Formula; Case; Functional; Remark; E_onset(with defect) − E_onset(without defect) for the same atom's O K-edge absorption [eV]; Change in oxygen K-edge X-ray absorption centroid energy from that of the same atom without the defect [eV]
InGaZnO4 (amorphous); "O atom (neighbours Zn at 1.86 Å (which has 3 O), In at 2.04 Å (5 O), In at 2.10 Å (5 O); 3.3 Å from the defect) at an O vacancy (charge +2; the missing O was bonded to 2 In and 1 Ga; nearest metals In at 2.3 Å, Ga at 2.9 Å, In at 3.0 Å, Ga at 3.7 Å and Ga at 3.8 Å)"; r2SCAN with a full core hole; "such values missed their lab check; a learned potential made the glass"; 0.10; -0.05